{"formula": "wurtzite MgTe", "case": "+1.5% biaxial strain parallel to (0001)", "xc": "DFT-PBEsol", "lowest optical-branch frequency at the BZ center (negative for an imaginary mode) [cm-1]": 37.76, "average lattice thermal conductivity at 300 K [W/m-K]": 9.466, "phonon thermal conductivity κph in the plane normal to c at 300 K [W/m-K]": 9.035, "c-axis phonon thermal conductivity κph at T = 300 K [W/m-K]": 10.33, "isotopically pure lattice thermal conductivity κ_pure at 300 K, averaged over x, y and z [W/m-K]": 9.751}
{"formula": "InCdTlCl6", "sg": "P312", "xc": "PET-MAD-S 1.6 (machine-learned potential)", "lowest optical-branch frequency at the BZ center (negative for an imaginary mode) [cm-1]": 33.22}
{"formula": "Ga2STe2", "sg": "Imm2", "case": "under 4 GPa pressure", "xc": "DFT-r2SCAN", "lowest optical-branch frequency at the BZ center (negative for an imaginary mode) [cm-1]": 63.93, "direction-averaged optical dielectric constant": 8.594, "mean long-wavelength refractive index": 2.932}
{"formula": "ordered Sr0.5Ca0.5GeSe2", "sg": "P2/m", "case": "+2.4% (001) biaxial strain, out-of-plane dimension fixed", "xc": "DFT-PBEsol", "lowest optical-branch frequency at the BZ center (negative for an imaginary mode) [cm-1]": -40.47}
{"formula": "Mg3Rh4Al", "sg": "P4/mmm", "xc": "DFT-PBEsol", "lowest optical-branch frequency at the BZ center (negative for an imaginary mode) [cm-1]": 89.82, "e-ph resistivity at 300 K (I ∥ ab) [μΩ-cm]": 4.984, "phonon-induced electrical resistivity in the c direction at 300 K [μΩ-cm]": 6.721, "λe-ph": 0.196, "average distance an electron travels between collisions at 300 K [nm]": 18.78}
{"formula": "RbFr2H3", "sg": "I4/mmm", "case": "-3% (100) biaxial strain, out-of-plane dimension fixed", "xc": "DFT-r2SCAN", "lowest optical-branch frequency at the BZ center (negative for an imaginary mode) [cm-1]": 21.61, "direction-averaged optical dielectric constant": 3.139, "mean long-wavelength refractive index": 1.772}
{"formula": "Zr6CN5", "sg": "P4/mmm", "xc": "DFT-PBEsol", "lowest optical-branch frequency at the BZ center (negative for an imaginary mode) [cm-1]": 101.7, "e-ph resistivity at 300 K (I ∥ ab) [μΩ-cm]": 12.05, "phonon-induced electrical resistivity in the c direction at 300 K [μΩ-cm]": 20.24, "λe-ph": 0.540, "average distance an electron travels between collisions at 300 K [nm]": 7.327}
{"formula": "HfMo2O8", "sg": "P-3m1", "case": "-3.6% biaxial strain in the (0001) plane", "xc": "HSE06+D3", "lowest optical-branch frequency at the BZ center (negative for an imaginary mode) [cm-1]": -62.29}
{"formula": "In3AlP2As2", "sg": "R3m", "xc": "DFT-PBEsol", "lowest optical-branch frequency at the BZ center (negative for an imaginary mode) [cm-1]": 39.73}
{"formula": "GaScMg3O6", "sg": "R3m", "xc": "MACE-MPA-0 (machine-learned potential)", "lowest optical-branch frequency at the BZ center (negative for an imaginary mode) [cm-1]": 72.93}
{"formula": "graphite (C)", "sg": "P63/mmc", "xc": "r2SCAN+rVV10", "lowest optical-branch frequency at the BZ center (negative for an imaginary mode) [cm-1]": 47.01}
{"formula": "VAlO2", "sg": "R-3m", "xc": "DFT-HSE06", "remark": "doubtful: the cells may be in different spin or electronic states, so their differences needn't come from the stated change", "lowest optical-branch frequency at the BZ center (negative for an imaginary mode) [cm-1]": 181.3}
{"formula": "CdTlFCl2", "sg": "P2_1/m", "xc": "r2SCAN+rVV10", "lowest optical-branch frequency at the BZ center (negative for an imaginary mode) [cm-1]": 36.20}
{"formula": "Al3BN2P2", "sg": "P-4m2", "xc": "rev-vdW-DF2", "lowest optical-branch frequency at the BZ center (negative for an imaginary mode) [cm-1]": 175.8}
{"formula": "PtMo2Ti3", "sg": "P4/mmm", "case": "under 2 GPa pressure", "xc": "DFT-HSE06", "lowest optical-branch frequency at the BZ center (negative for an imaginary mode) [cm-1]": 60.27}
{"formula": "AgNaF2", "sg": "P2_1/m", "case": "+2% uniaxial deformation along [100]", "xc": "DFT-r2SCAN", "lowest optical-branch frequency at the BZ center (negative for an imaginary mode) [cm-1]": 67.46, "direction-averaged optical dielectric constant": 2.833, "mean long-wavelength refractive index": 1.683}
{"formula": "CdNaI3", "sg": "C2/m", "case": "at the lattice parameters of AgCdI3", "xc": "r2SCAN+D3(BJ)", "lowest optical-branch frequency at the BZ center (negative for an imaginary mode) [cm-1]": -30.51}
{"formula": "rock-salt CdS", "sg": "Fm-3m", "case": "+0.5% biaxial strain parallel to (110)", "xc": "DFT (LDA)", "lowest optical-branch frequency at the BZ center (negative for an imaginary mode) [cm-1]": 134.1}
{"formula": "AlScYIn", "sg": "F-43m", "xc": "SevenNet-0 (machine-learned potential)", "lowest optical-branch frequency at the BZ center (negative for an imaginary mode) [cm-1]": 102.6}
{"formula": "Ca2AgCd", "sg": "Fm-3m", "xc": "rev-vdW-DF2", "lowest optical-branch frequency at the BZ center (negative for an imaginary mode) [cm-1]": 61.54}
{"formula": "MoZrS4", "sg": "Pm", "case": "+3% (001) biaxial strain, out-of-plane dimension fixed", "xc": "HSE06+D3(BJ)", "lowest optical-branch frequency at the BZ center (negative for an imaginary mode) [cm-1]": 111.1}
{"formula": "Ga3AgAs2Te2", "sg": "P-4m2", "xc": "DFT-HSE06", "lowest optical-branch frequency at the BZ center (negative for an imaginary mode) [cm-1]": 31.23}
{"formula": "ordered AuScSe0.5S1.5", "sg": "Cm", "xc": "DFT-HSE06", "lowest optical-branch frequency at the BZ center (negative for an imaginary mode) [cm-1]": 48.30}
{"formula": "SrC2", "sg": "P42/mnm", "xc": "optB88-vdW", "lowest optical-branch frequency at the BZ center (negative for an imaginary mode) [cm-1]": -82.49}